With HSE06 on r²SCAN geometries, we obtain for a Ga atom (bonded to 4 O; 3.81 Å from the defect) at an O vacancy holding one H (charge +1; as H on metal; the missing O was bonded to 2 Ga and 1 Zn; nearest metals Ga at 1.7 Å, Ga at 1.8 Å, Zn at 3.4 Å, Ga at 3.9 Å and In at 3.9 Å) in low-density non-crystalline InGaZnO4 (mass density 5.24 g/cm³) (remark: such values missed their lab check; a learned potential made the glass) a ⁷¹Ga quadrupolar coupling constant C_Q of -7.8 MHz.